Simulation summary

r2SCAN+SOC gives a neutral vacancy on the gallium sublattice (V(Ga)) (6-fold site) in Ga8 Pt6 Si1 (R-3) (30 atoms per supercell, pure elements as reference) (remark: doubtful: it includes the strain energy of another functional's geometry) a formation enthalpy of 0.7 eV. r2SCAN predicts that a neutral vacancy on the germanium sublattice (V(Ge)) in Ge1 Ta2 (I4/mcm) (24-atom simulation cell, Ta-rich chemical potentials) has a formation enthalpy of 1.3 eV. r2SCAN gives a neutral phosphorus self-interstitial (P(i)) in K1 Na2 P1 (Pmmn) (32 atoms per supercell, pure elements as reference) a formation enthalpy of 0.2 eV. GAM gives a neutral vacancy on the bismuth sublattice (V(Bi)) in Ba1 Bi1 Li1 (P4/nmm) (24 atoms per supercell, pure elements as reference) (remark: doubtful) a formation enthalpy of 2.5 eV. r2SCAN predicts that a neutral vacancy on the cobalt sublattice (V(Co)) (site 2 of 3) in Co6 Ni1 Si7 (C2/m) (28 atoms per supercell, pure elements as reference) (remark: doubtful: it includes the strain energy of another functional's geometry) has a formation enthalpy of 0.7 eV. vdW-DF3-opt2 predicts that a neutral N interstitial in Sc2TiZnN (P4/mmm) (30-atom cell, from the pure elements) (remark: doubtful: it includes the strain energy of another functional's geometry) has a formation enthalpy of -2.9 eV. r2SCAN+D3(BJ) predicts that a neutral vacancy on the sulfur sublattice (v(S)) (site 4 of 7) in S7 Te1 V1 W3 (P3m1) (36 atoms per supercell, pure elements as reference) has a formation enthalpy of 3.7 eV. r2SCAN+D4 predicts that neutral antisite antimony on the indium sublattice (Sb(In)) (next to 4 Sb) in Al4 As4 In3 Sb3 (P1) (42 atoms per supercell, pure elements as reference) (remark: doubtful: it includes the strain energy of another functional's geometry) has a formation enthalpy of 1.6 eV.